First-principles data

At the TASK on r²SCAN geometries level, F-43m SiGe containing 7.3×10²⁰ cm⁻³ of Bi_Ge defects (3.12% of Ge sites) (ordered alloy phase, periodic dopants in the neutral charge state, undoped r2SCAN lattice vectors, spin-orbit effects omitted) (remark: the same calculation in HSE06 missed its lab check) shows an optical effective mass m*_opt from rigidly filling the undoped host's conduction band with as many electrons of 0.353 m_e and an unscreened free-carrier plasma energy from rigid filling of the undoped host's conduction bands to the same electron concentration of 1.69 eV.
According to LAK on r²SCAN geometries, F-43m SiGe containing 3.7×10²⁰ cm⁻³ of Al_Si defects (1.56% of Si sites) (ordered alloy phase, periodic dopants in the neutral charge state, undoped r2SCAN lattice vectors, spin-orbit effects omitted) (remark: the same calculation in HSE06 missed its lab check) has an optical effective mass m*_opt (undoped host, rigid bands, same hole concentration) of 0.314 m_e and an unscreened plasma energy Ep for an equal density of holes in the frozen band structure of the undoped crystal of 1.27 eV.
At the TASK on r²SCAN+rVV10 geometries level, 2H-MoS2 (P63/mmc) with Nb on 2% of the Mo sites (3.7×10²⁰ cm⁻³) (bulk layered crystal, periodic array of neutral dopants, at the undoped r2SCAN+rVV10 lattice, no spin-orbit coupling) (remark: the same calculation in HSE06 missed its lab check) shows an optical effective mass m*_opt (undoped host, rigid bands, same hole concentration) of 0.752 m_e and an unscreened plasma energy Ep for an equal density of holes in the frozen band structure of the undoped crystal of 0.823 eV.
At the TASK on r²SCAN geometries level, 3C-SiC (F-43m) with As on 3.7% of the C sites (1.8×10²¹ cm⁻³) (periodic array of neutral dopants, at the undoped r2SCAN lattice, no spin-orbit coupling) (remark: the same calculation in HSE06 missed its lab check) shows an optical effective mass m*_opt from rigidly filling the undoped host's conduction band with as many electrons of 0.356 m_e and an unscreened free-carrier plasma energy from rigid filling of the undoped host's conduction bands to the same electron concentration of 2.63 eV.
According to TASK on r²SCAN geometries, heavily gallium-doped SiGe (F-43m, 1.5×10²¹ dopant atoms/cm³ on 6.25% of the silicon sites) (ordered alloy phase, periodic dopants in the neutral charge state, undoped r2SCAN lattice vectors, spin-orbit effects omitted) (remark: the same calculation in HSE06 missed its lab check) has an optical effective mass m*_opt (undoped host, rigid bands, same hole concentration) of 0.321 m_e and an unscreened plasma energy Ep for an equal density of holes in the frozen band structure of the undoped crystal of 2.51 eV.
According to r²SCAN, Si3Ge (P-4m2) at a substitutional Bi doping level of 1.5×10²¹/cm³ (4.17% of Si positions) (ordered alloy, periodic array of neutral dopants, site beside 2 Si and 2 Ge, at the undoped r2SCAN lattice, site symmetry mm2, no spin-orbit coupling) (remark: the same calculation in HSE06 missed its lab check; another form is close in energy, and other methods may prefer it; the sampled k-points may miss some valleys) has an optical mass m_opt with the donors replaced by host atoms and jellium at the same free-electron count of 0.461 m_e and an unscreened ħω_p (undoped host, same electron count, jellium background) of 2.12 eV.
According to TASK on r²SCAN geometries, Si3Ge (space group P-4m2) in which Sb replaces 3.12% of the Ge atoms (3.8×10²⁰ cm⁻³) (ordered alloy phase, periodic dopants in the neutral charge state, undoped r2SCAN lattice vectors, spin-orbit effects omitted) (remark: the same calculation in HSE06 missed its lab check; the sampled k-points may miss some valleys) has an optical mass m_opt with the donors replaced by host atoms and jellium at the same free-electron count of 0.431 m_e and an unscreened ħω_p (undoped host, same electron count, jellium background) of 1.10 eV.
At the LAK on r²SCAN geometries level, Si3Ge (space group P-4m2) in which Al replaces 0.694% of the Si atoms (2.5×10²⁰ cm⁻³) (ordered alloy, periodic array of neutral dopants, site beside 2 Si and 2 Ge, at the undoped r2SCAN lattice, site symmetry mm2, no spin-orbit coupling) (remark: the same calculation in HSE06 missed its lab check; another form is close in energy, and other methods may prefer it) shows an optical effective mass m*_opt (undoped host, rigid bands, same hole concentration) of 0.331 m_e and an unscreened plasma energy Ep for an equal density of holes in the frozen band structure of the undoped crystal of 1.02 eV.
At the LAK on r²SCAN+rVV10 geometries level, 2H-WS2 (P63/mmc) with Ta on 4.17% of the W sites (7.7×10²⁰ cm⁻³) (bulk layered crystal, periodic array of neutral dopants, at the undoped r2SCAN+rVV10 lattice, no spin-orbit coupling) (remark: the same calculation in HSE06 missed its lab check) shows an optical effective mass m*_opt (undoped host, rigid bands, same hole concentration) of 0.776 m_e and an unscreened plasma energy Ep for an equal density of holes in the frozen band structure of the undoped crystal of 1.17 eV.
According to r²SCAN, heavily thallium-doped SiGe (F-43m, 1.5×10²¹ dopant atoms/cm³ on 6.25% of the silicon sites) (ordered alloy phase, periodic dopants in the neutral charge state, undoped r2SCAN lattice vectors, spin-orbit effects omitted) (remark: the same calculation in HSE06 missed its lab check) has an optical effective mass m*_opt (undoped host, rigid bands, same hole concentration) of 0.347 m_e and an unscreened plasma energy Ep for an equal density of holes in the frozen band structure of the undoped crystal of 2.41 eV.
At the LAK on r²SCAN geometries level, 3C-SiC (space group F-43m) doped with 1.8×10²¹ cm⁻³ As occupying 3.7% of the Si sites (neutral dopants on a regular lattice, r2SCAN cell of the dopant-free crystal, SOC off) (remark: the same calculation in HSE06 missed its lab check) shows an optical effective mass m*_opt from rigidly filling the undoped host's conduction band with as many electrons of 0.388 m_e and an unscreened free-carrier plasma energy from rigid filling of the undoped host's conduction bands to the same electron concentration of 2.52 eV.
According to r²SCAN, Si3Ge (space group P-4m2) in which As replaces 3.12% of the Ge atoms (3.8×10²⁰ cm⁻³) (ordered alloy phase, periodic dopants in the neutral charge state, undoped r2SCAN lattice vectors, spin-orbit effects omitted) (remark: the same calculation in HSE06 missed its lab check; the sampled k-points may miss some valleys) has an optical mass m_opt with the donors replaced by host atoms and jellium at the same free-electron count of 0.432 m_e and an unscreened ħω_p (undoped host, same electron count, jellium background) of 1.10 eV.
According to LAK on r²SCAN geometries, heavily antimony-doped SiGe (F-43m, 1.5×10²¹ dopant atoms/cm³ on 6.25% of the silicon sites) (ordered alloy phase, periodic dopants in the neutral charge state, undoped r2SCAN lattice vectors, spin-orbit effects omitted) (remark: the same calculation in HSE06 missed its lab check; the sampled k-points may miss some valleys) has an optical mass m_opt with the donors replaced by host atoms and jellium at the same free-electron count of 0.406 m_e and an unscreened ħω_p (undoped host, same electron count, jellium background) of 2.23 eV.
According to HSE06 on r²SCAN geometries, Ge-site P-doped Si3Ge (P-4m2, P/(P+Ge) = 3.12%, N_P = 3.8×10²⁰ cm⁻³) (ordered alloy phase, periodic dopants in the neutral charge state, undoped r2SCAN lattice vectors, spin-orbit effects omitted) (remark: this method missed its lab check) has an optical effective mass m*_opt from rigidly filling the undoped host's conduction band with as many electrons of 0.422 m_e and an unscreened free-carrier plasma energy from rigid filling of the undoped host's conduction bands to the same electron concentration of 1.11 eV.
According to r²SCAN on r²SCAN+rVV10 geometries, hexagonal 2H-WSe2 (P63/mmc) with Se sites 1% occupied by As (3.2×10²⁰ dopants/cm³) (layered bulk, neutral dopants in a periodic supercell, undoped r2SCAN+rVV10 lattice parameters, without SOC) (remark: the same calculation in HSE06 missed its lab check; the sampled k-points may miss some valleys) has a hole optical effective mass (undoped host, same hole concentration, jellium background) of 0.858 m_e and an unscreened plasma energy of the undoped host at the same hole concentration with a jellium background of 0.720 eV.
According to r²SCAN, P-doped Si3Ge (P-4m2) with 4.17% of the Si sites substituted (1.5×10²¹ cm⁻³) (ordered alloy, periodic array of neutral dopants, site beside 4 Si, at the undoped r2SCAN lattice, site symmetry -42m, no spin-orbit coupling) (remark: the same calculation in HSE06 missed its lab check; another form is close in energy, and other methods may prefer it) has an optical effective mass m*_opt from rigidly filling the undoped host's conduction band with as many electrons of 0.461 m_e and an unscreened free-carrier plasma energy from rigid filling of the undoped host's conduction bands to the same electron concentration of 2.12 eV.
According to r²SCAN on r²SCAN+rVV10 geometries, Mo-site-doped 2H-MoS2 (P63/mmc) with an atomic ratio V/(Mo + V) of 2% (3.7×10²⁰ cm⁻³) (layered bulk, neutral dopants in a periodic supercell, undoped r2SCAN+rVV10 lattice parameters, without SOC) (remark: the same calculation in HSE06 missed its lab check) has an optical effective mass m*_opt (undoped host, rigid bands, same hole concentration) of 0.785 m_e and an unscreened plasma energy Ep for an equal density of holes in the frozen band structure of the undoped crystal of 0.805 eV.
At the r²SCAN level, 3C-SiC (space group F-43m) doped with 1.8×10²¹ cm⁻³ Sb occupying 3.7% of the C sites (neutral dopants on a regular lattice, r2SCAN cell of the dopant-free crystal, SOC off) (remark: the same calculation in HSE06 missed its lab check) shows an optical effective mass m*_opt from rigidly filling the undoped host's conduction band with as many electrons of 0.381 m_e and an unscreened free-carrier plasma energy from rigid filling of the undoped host's conduction bands to the same electron concentration of 2.55 eV.
According to LAK on r²SCAN geometries, 4H-SiC (space group P6₃mc) in which Ga replaces 2.78% of the Si atoms (1.3×10²¹ cm⁻³) (periodic neutral impurity centers of 3m symmetry, hexagonal site with a first shell of 4 C, pristine r2SCAN lattice vectors, non-SOC calculation) (remark: the same calculation in HSE06 missed its lab check; another form is close in energy, and other methods may prefer it) has an optical effective mass m*_opt (undoped host, rigid bands, same hole concentration) of 1.06 m_e and an unscreened plasma energy Ep for an equal density of holes in the frozen band structure of the undoped crystal of 1.32 eV.
At the r²SCAN on r²SCAN+rVV10 geometries level, Mo-site-doped 2H-MoSe2 (P63/mmc) with an atomic ratio V/(Mo + V) of 3.12% (5.0×10²⁰ cm⁻³) (layered bulk, neutral dopants in a periodic supercell, undoped r2SCAN+rVV10 lattice parameters, without SOC) (remark: the same calculation in HSE06 missed its lab check; the sampled k-points may miss some valleys) shows a hole optical effective mass (undoped host, same hole concentration, jellium background) of 1.00 m_e and an unscreened plasma energy of the undoped host at the same hole concentration with a jellium background of 0.834 eV.
At the r²SCAN level, Si3Ge (space group P-4m2) in which Sb replaces 2.08% of the Ge atoms (2.5×10²⁰ cm⁻³) (ordered alloy phase, periodic dopants in the neutral charge state, undoped r2SCAN lattice vectors, spin-orbit effects omitted) (remark: the same calculation in HSE06 missed its lab check) shows an optical effective mass m*_opt from rigidly filling the undoped host's conduction band with as many electrons of 0.435 m_e and an unscreened free-carrier plasma energy from rigid filling of the undoped host's conduction bands to the same electron concentration of 0.892 eV.
At the TASK on r²SCAN geometries level, 4H-SiC (P63mc) at a substitutional Ga doping level of 3.8×10²⁰/cm³ (0.781% of Si lattice sites) (periodic neutral impurity centers of 3m symmetry, hexagonal site with a first shell of 4 C, pristine r2SCAN lattice vectors, non-SOC calculation) (remark: the same calculation in HSE06 missed its lab check; another form is close in energy, and other methods may prefer it) shows an optical effective mass m*_opt (undoped host, rigid bands, same hole concentration) of 1.13 m_e and an unscreened plasma energy Ep for an equal density of holes in the frozen band structure of the undoped crystal of 0.678 eV.
According to LAK on r²SCAN geometries, SiGe (F-43m) with B on 1.56% of the Ge sites (3.7×10²⁰ cm⁻³) (ordered alloy, periodic array of neutral dopants, at the undoped r2SCAN lattice, no spin-orbit coupling) (remark: the same calculation in HSE06 missed its lab check) has an optical effective mass m*_opt (undoped host, rigid bands, same hole concentration) of 0.314 m_e and an unscreened plasma energy Ep for an equal density of holes in the frozen band structure of the undoped crystal of 1.27 eV.
At the LAK on r²SCAN geometries level, 4H-SiC (space group P6₃mc) in which Al replaces 2.78% of the Si atoms (1.3×10²¹ cm⁻³) (periodic neutral impurity centers of 3m symmetry, hexagonal site with a first shell of 4 C, pristine r2SCAN lattice vectors, non-SOC calculation) (remark: the same calculation in HSE06 missed its lab check; another form is close in energy, and other methods may prefer it) shows an optical effective mass m*_opt (undoped host, rigid bands, same hole concentration) of 1.06 m_e and an unscreened plasma energy Ep for an equal density of holes in the frozen band structure of the undoped crystal of 1.32 eV.
According to TASK on r²SCAN+rVV10 geometries, hexagonal 2H-MoS2 (P63/mmc) with S sites 2.08% occupied by P (7.7×10²⁰ dopants/cm³) (layered bulk, neutral dopants in a periodic supercell, undoped r2SCAN+rVV10 lattice parameters, without SOC) (remark: the same calculation in HSE06 missed its lab check) has a hole optical effective mass (undoped host, same hole concentration, jellium background) of 0.824 m_e and an unscreened plasma energy of the undoped host at the same hole concentration with a jellium background of 1.13 eV.
According to TASK on r²SCAN+rVV10 geometries, Ta-doped 2H-MoSe2 (P63/mmc, 12.5% of Mo sites substituted, 2.0×10²¹ cm⁻³) (layered bulk, neutral dopants in a periodic supercell, undoped r2SCAN+rVV10 lattice parameters, without SOC) (remark: the same calculation in HSE06 missed its lab check; the sampled k-points may miss some valleys) has a hole optical effective mass (undoped host, same hole concentration, jellium background) of 1.03 m_e and an unscreened plasma energy of the undoped host at the same hole concentration with a jellium background of 1.64 eV.
At the LAK on r²SCAN geometries level, F-43m SiGe containing 2.2×10²⁰ cm⁻³ of In_Si defects (0.926% of Si sites) (ordered alloy phase, periodic dopants in the neutral charge state, undoped r2SCAN lattice vectors, spin-orbit effects omitted) (remark: the same calculation in HSE06 missed its lab check) shows an optical effective mass m*_opt (undoped host, rigid bands, same hole concentration) of 0.304 m_e and an unscreened plasma energy Ep for an equal density of holes in the frozen band structure of the undoped crystal of 0.991 eV.
At the HSE06 on r²SCAN geometries level, F-43m SiGe containing 7.3×10²⁰ cm⁻³ of B_Si defects (3.12% of Si sites) (ordered alloy phase, periodic dopants in the neutral charge state, undoped r2SCAN lattice vectors, spin-orbit effects omitted) (remark: this method missed its lab check) shows an optical effective mass m*_opt (undoped host, rigid bands, same hole concentration) of 0.323 m_e and an unscreened plasma energy Ep for an equal density of holes in the frozen band structure of the undoped crystal of 1.77 eV.
According to LAK on r²SCAN geometries, 3C-SiC:Te (F-43m, 0.926% of Si sites, [Te] = 4.5×10²⁰ cm⁻³) (neutral dopants on a regular lattice, r2SCAN cell of the dopant-free crystal, SOC off) (remark: the same calculation in HSE06 missed its lab check) has an optical effective mass m*_opt from rigidly filling the undoped host's conduction band with as many electrons of 0.358 m_e and an unscreened free-carrier plasma energy from rigid filling of the undoped host's conduction bands to the same electron concentration of 1.86 eV.
At the TASK on r²SCAN+rVV10 geometries level, 2H-WSe2 (P63/mmc) with Ta on 2% of the W sites (3.2×10²⁰ cm⁻³) (bulk layered crystal, periodic array of neutral dopants, at the undoped r2SCAN+rVV10 lattice, no spin-orbit coupling) (remark: the same calculation in HSE06 missed its lab check; the sampled k-points may miss some valleys) shows a hole optical effective mass (undoped host, same hole concentration, jellium background) of 0.820 m_e and an unscreened plasma energy of the undoped host at the same hole concentration with a jellium background of 0.736 eV.
According to TASK on r²SCAN geometries, F-43m SiGe containing 2.2×10²⁰ cm⁻³ of Al_Ge defects (0.926% of Ge sites) (ordered alloy phase, periodic dopants in the neutral charge state, undoped r2SCAN lattice vectors, spin-orbit effects omitted) (remark: the same calculation in HSE06 missed its lab check) has an optical effective mass m*_opt (undoped host, rigid bands, same hole concentration) of 0.264 m_e and an unscreened plasma energy Ep for an equal density of holes in the frozen band structure of the undoped crystal of 1.07 eV.
At the TASK on r²SCAN geometries level, 3C-SiC:As (F-43m, 0.926% of C sites, [As] = 4.5×10²⁰ cm⁻³) (neutral dopants on a regular lattice, r2SCAN cell of the dopant-free crystal, SOC off) (remark: the same calculation in HSE06 missed its lab check) shows an optical effective mass m*_opt from rigidly filling the undoped host's conduction band with as many electrons of 0.308 m_e and an unscreened free-carrier plasma energy from rigid filling of the undoped host's conduction bands to the same electron concentration of 1.42 eV.